{"formula": "Ca3Pd(0 1 0) surface", "sg": "Pnma, #62", "case": "9.6 Å thick film", "xc": "DFT-PBEsol", "E_surf [J/m2]": 0.6}
{"formula": "ScNbSi(1 0 0) surface", "sg": "P4/nmm, #129", "case": "9.6 Å thick film", "xc": "BLYP", "remark": "doubtful: it includes the strain energy of another functional's geometry", "E_surf [J/m2]": 1.6}
{"formula": "MgCd2O3(0 1 0) surface", "sg": "Cc, #9", "case": "5.2 Å thick film", "xc": "DFT-HSE06", "E_surf [J/m2]": 1.0}
{"formula": "Sc3Zn4Al2(0 0 1) surface", "sg": "C2/m, #12", "case": "7.3 Å thick film", "xc": "DFT-HSE06", "remark": "doubtful: it includes the strain energy of another functional's geometry", "E_surf [J/m2]": 1.3}